Computed values

Within DFT-r2SCAN, RbScP2O7 (No. 160) is found to have a highest zone-centre line's slope with pressure of 8.20 cm⁻¹ per GPa, a highest zone-centre line's Grüneisen parameter of 0.82, a slope with pressure of the highest Raman-active line of 8.20 cm⁻¹ per GPa, a least Grüneisen parameter of a zone-centre line above 50 cm⁻¹ of -4.82, a bulk modulus under hydrostatic pressure of 113 GPa and a highest vibration at Γ, without the longitudinal shift of 1122 cm⁻¹.
In4TeSe5 (No. 1) was studied in r2SCAN+rVV10, where its energy of formation equals -0.6 eV per atom.